First-principles data

[DFT (LDA)] CoPtAl₂ (110) surface (P4/mmm, No. 123), 6.4 Å thin film: computed electronic band gap = 0.0 eV
[DFT (LDA)] NiCu (001) surface (C2/m, No. 12), 16.8 Å thin film: avg. NN distance rNN = 2.409 Å, extent of the slab's atomic coordinates along the surface normal = 15.59 Å, smallest interatomic separation = 2.385 Å
[PET-MAD-S 1.6 (machine-learned potential)] B2 ScCd: formation energy per atom = -0.3 eV atom⁻¹
[DFT-PBEsol] NbSnO₄ (P-4m2, No. 115): mean atomic volume = 11 Å³ per atom
[PBE+D3] In3P2As (Cm): formation energy per atom = -0.2 eV atom⁻¹
[DFT-PBE] ordered Cs₀.₅Rb₀.₅ (010) surface (P2₁/m, No. 11), 8.4 Å thin film: surface energy per unit area = 0.2 J m-2
[DFT-PBEsol] ordered Hf₀.₂₅Zr₀.₇₅Se₂ (P-3m1, No. 164) (remark: doubtful: it includes the strain energy of another functional's geometry): HfSe₂–ZrSe₂ mixing energy (P-3m1 endmembers as reference) = 0.509 meV/atom
[optB88-vdW] V₂W₃ (110) surface (C2/m, No. 12), 8.2 Å thin film: work function φ = 4.2 eV
[hybrid DFT (HSE06)] C (Fmmm), O substituting for C, 1 in 48 (remark: doubtful: the moment doesn't fit the electron count, so bands are partly filled on this k-mesh): computed ε(lowest unoccupied) − ε(highest occupied) = 0.000 eV, net spin magnetisation per cell = 0.500 μB, maximum local spin moment = 0.067 μB
[DFT-PBEsol] InN, Ge_N, on 1 of 18 sublattice sites: unit-cell parameter a = 3.558 Å, unit-cell parameter c = 5.817 Å, mean distance between the dopant and its 4 nearest neighbours = 2.493 Å, change in average atomic volume = 3.571 %
[DFT (r2SCAN)] ordered InGa₀.₅Al₀.₅O₃ (P-6m2, No. 187), Zn_Al, on 1 of 4 sublattice sites: net spin magnetisation per cell = 1 μB, maximum local spin moment = 0.156 μB
[rev-vdW-DF2] In₂AsBi (P4mm, No. 99), sheet, 2 ML (remark: doubtful): work function φ = 4.3 eV
[DFT-PBEsol] trigonal BaSi₂ (11-20) surface (P-3m1, No. 164), 10.1 Å thin film: avg. NN distance rNN = 2.716 Å, extent of the slab's atomic coordinates along the surface normal = 8.727 Å, smallest interatomic separation = 2.354 Å
[DFT (LDA)] GeCSi₁₀ (Cm, No. 8): formation energy per atom = 0.1 eV atom⁻¹
[DFT-PBEsol] awaruite (Ni₃Fe), (111) facet, 6.0 Å thin film: net spin moment = 1.2 μB per atom
[PBE+D3(BJ)] Mo₃VS₈ (Pmm2, No. 25): mean atomic volume = 17 Å³ per atom